[the Bethe-Salpeter equation (on r²SCAN's bands)] CsSnBr2Cl (space group Pnma), gap: HSE06: binding energy of the lowest singlet exciton by the Bethe-Salpeter equation = 0.618 eV, height of the first bright exciton above the lowest singlet = 102 meV, total oscillator strength of the first bright exciton = 0.42 per nm³, best-polarised oscillator strength of the first bright exciton = 1.3 per nm³, height of the lowest singlet exciton above the lowest triplet = 567.7 meV
[the Bethe-Salpeter equation (on r²SCAN's bands)] K2H2TeO5 (space group P-1), gap: HSE06: binding energy of the lowest singlet exciton by the Bethe-Salpeter equation = 1.793 eV, height of the first bright exciton above the lowest singlet = 698 meV, total oscillator strength of the first bright exciton = 0.17 per nm³, best-polarised oscillator strength of the first bright exciton = 0.5 per nm³, height of the lowest singlet exciton above the lowest triplet = 279.2 meV
[the Bethe-Salpeter equation (on r²SCAN's bands)] Na3AuS2 (space group R-3c), gap: HSE06: binding energy of the lowest singlet exciton by the Bethe-Salpeter equation = 0.857 eV, height of the first bright exciton above the lowest singlet = 215 meV, separation of the lowest singlet from the first that isn't dark = 215 meV, total oscillator strength of the first bright exciton = 0.13 per nm³, best-polarised oscillator strength of the first bright exciton = 0.2 per nm³, height of the lowest singlet exciton above the lowest triplet = 322.2 meV
[the Bethe-Salpeter equation (on r²SCAN's bands)] BaHgO2 (space group R-3m), gap: HSE06: binding energy of the lowest singlet exciton by the Bethe-Salpeter equation = 1.095 eV, separation of the lowest singlet from the first that isn't dark = 160 meV, height of the lowest singlet exciton above the lowest triplet = 431.5 meV
[the Bethe-Salpeter equation (on r²SCAN's bands)] KSnCl3 (space group Cmc21): binding energy of the lowest singlet exciton by the Bethe-Salpeter equation = 0.617 eV, height of the first bright exciton above the lowest singlet = 0.000 meV, total oscillator strength of the first bright exciton = 0.10 per nm³, best-polarised oscillator strength of the first bright exciton = 0.3 per nm³, height of the lowest singlet exciton above the lowest triplet = 775.7 meV
[the Bethe-Salpeter equation (on r²SCAN's bands)] PbSnP2S6 (space group P21): binding energy of the lowest singlet exciton by the Bethe-Salpeter equation = 0.145 eV, separation of the lowest singlet from the first that isn't dark = 27 meV, height of the lowest singlet exciton above the lowest triplet = 42.7 meV
[the Bethe-Salpeter equation (on r²SCAN's bands)] TlCdCl3 (space group Cmcm), gap: HSE06: binding energy of the lowest singlet exciton by the Bethe-Salpeter equation = 0.620 eV, height of the first bright exciton above the lowest singlet = 0.000 meV, separation of the lowest singlet from the first that isn't dark = 0.000 meV, total oscillator strength of the first bright exciton = 0.10 per nm³, best-polarised oscillator strength of the first bright exciton = 0.3 per nm³